First-principles data

According to a learned potential, Reuss's bound at 300 K, on a structure that the potential relaxed and DFT didn't, La3Au3As4 (I-43d, cubic) has a Reuss-averaged bulk modulus B_R at 300 K (ML potential) of 91.5 GPa.
At the a learned potential, Reuss's bound at 300 K, on a structure that the potential relaxed and DFT didn't level, Ca6Al7O16 (I-43d, cubic) shows a Reuss-averaged bulk modulus B_R at 300 K (ML potential) of 103.9 GPa.
At the a learned potential, Reuss's bound at 300 K, on a structure that the potential relaxed and DFT didn't level, RuPdAs6 (Pn-3) shows a Reuss-averaged bulk modulus B_R at 300 K (ML potential) of 125.6 GPa.
According to a learned potential, Reuss's bound at 300 K, on a structure that the potential relaxed and DFT didn't, Na6Fe2ClO8F (Fm-3m, cubic) has a Reuss-averaged bulk modulus B_R at 300 K (ML potential) of 37.5 GPa.